With r2SCAN+rVV10, we obtain for the (001) surface plane of SrGe₂F₆ in C2/m, #12 (Ge-terminated, with F beneath, from the bulk band edges) a CBM depth below vacuum of 2.36 eV.
Calculations on the (100) surface plane of CuIn₂PSe₂ in I-4m2, #119 (CuIn₂PSe₂-terminated, with CuIn₂PSe₂ beneath, from the bulk band edges) with HSE yield a CBM depth below vacuum of 4.51 eV.
With HSE, we obtain for the (100) surface plane of Mg₂TaN₃ in Cmc2₁, #36 (Mg-terminated, with N beneath, from the bulk band edges) a CBM depth below vacuum of 1.28 eV.
With HSE, we obtain for the (114) surface of CuGa3P2Se2 in P-4m2 (ending in CuGa3P2Se2 over CuGa3P2Se2, from the bulk band edges) a CBM depth below vacuum of 3.84 eV.
With HSE, we obtain for the (01-12) surface plane of Cs₃Tl₂Cl₉ in R-3c, #167 (terminated by half a plane of CsCl, with 2 Cl beneath, from the bulk band edges) a CBM depth below vacuum of 4.47 eV.
With HSE, we obtain for the (001) surface plane of C₁₆H₂₆Cu₂N₄O₁₂ in P-1, #2 (terminated by H (out of H₂O), with CN and CH₃ beneath, from the bulk band edges) a CBM depth below vacuum of 3.49 eV.
Calculations on the (110) surface of FeV2O4 in I41/a (ending in half a plane of Fe over V2O4, from the bulk band edges) with r2SCAN+U yield a CBM depth below vacuum of 3.00 eV.
With HSE, we obtain for the (111) surface plane of Mg₂(BO₃)F in Pnma, #62 (Mg-terminated, with OF beneath, from the bulk band edges) a CBM depth below vacuum of -0.02 eV.